[r2SCAN] Ca6AuO8 (#139): largest atomic moment = 0.30 μB, magnetisation = 0.00 T, lead of parallel spins over the best other order = -7 meV per magnetic atom
[r2SCAN] Ti2Fe2RhSn (#164) (remark: the magnetic order is undecided): largest atomic moment = 1.71 μB, magnetisation = 0.00 T, size of the spin polarisation at Fermi level = 0.00 %, lead of parallel spins over the best other order = -1 meV per magnetic atom
[r2SCAN] Sc3Ti2Co2Pd13 (#123) (remark: the magnetic order is undecided): net magnetic moment = 0.17 μB/atom
[r2SCAN] Hf3O4 (#15): net magnetic moment = 0.00 μB/atom
[r²SCAN+rVV10] VAuSb (#129): density = 10.66 g/cm³, cohesive energy = 4.03 eV/atom, states at Fermi level = 0.559 per eV per atom
[r²SCAN+U+rVV10] VI2 (Pnnm): volume = 31.6 Å³/atom
[r2SCAN] InTiN2 (#143): density = 6.16 g/cm³, energy above competing phases = 69 meV/atom, cohesive energy = 5.13 eV/atom
[HSE06] Mg2AsBr (#166): calculated band gap = 1.43 eV
[r2SCAN] ZrNb3Fe6Ga2 (P3m1): volume = 14.2 Å³/atom
[r²SCAN+U] AlRhTiO5 (#13), treated as non-magnetic: density = 5.46 g/cm³
[r²SCAN+rVV10] CdIn2SnBi4 (I-42m), (111) surface: surface energy = 0.50 J/m2
[r²SCAN+rVV10] LaMgGaTe4 (Pnma): net magnetic moment = 0.00 μB/atom
[r2SCAN] CsNbN2 (#227), (100) slab: surface energy = 1.39 J/m2
[HSE06] Li2CoP4O12 (#13): largest atomic moment = 2.60 μB, magnetisation = 0.00 T, lead of parallel spins over the best other order = -2 meV per magnetic atom
[r²SCAN+U] Ni2IrO5 (#2): density = 8.26 g/cm³, energy above competing phases = 47 meV/atom, states at Fermi level = 0.33 per eV per atom
[r2SCAN] KCrVOS2 (#74): net magnetic moment = 0.00 μB/atom
[PBEsol] Hf5Ni7Cu5Al3 (#160): bulk modulus = 168 GPa
[r²SCAN+rVV10] Zn2AlO2(AsO4) (Pmn21): density = 5.29 g/cm³, energy above competing phases = 34 meV/atom, cohesive energy = 4.74 eV/atom
[r2SCAN] NaTiHg (#129): net magnetic moment = 0.00 μB/atom
[r²SCAN+rVV10] Hg2ZnS3 (#19): formation energy = -0.38 eV/atom
[r²SCAN+U] SrV4O10 (#2) (remark: the magnetic order is undecided): net magnetic moment = 0.13 μB/atom
[r2SCAN] Os2Si (#55): net magnetic moment = 0.00 μB/atom
[r²SCAN+U] CoAlO3 (#70), treated as non-magnetic: volume = 9.1 Å³/atom
[r2SCAN] FeRh3Al4 (#229): density = 7.67 g/cm³, energy above competing phases = 25 meV/atom, cohesive energy = 5.33 eV/atom, states at Fermi level = 0.23 per eV per atom